DFT results

GGA-PBEsol run on Nb1 O6 Ru1 Sr2 (I4/m), (1 0 0) slab, 11.1 Å thick finished: surface energy = 1.40 J/m2